Simulation summary

At the GGA-PBE level, a neutral Ga vacancy (next to 1 Ga, 2 S and 1 Se) in a sheet of Ga2SeS (36-atom cell) shows a vertical height h between the lowest and highest atoms of 5.061 Å, a mean outward NN displacement Δr around the defect of -0.246 Å and a maximum host-atom displacement of 1.334 Å.
At the GGA-PBE level, a neutral Se vacancy in a sheet of TaSe2 (36-atom cell) shows a vertical height h between the lowest and highest atoms of 3.460 Å, a mean outward NN displacement Δr around the defect of 0.353 Å and a maximum host-atom displacement of 0.880 Å.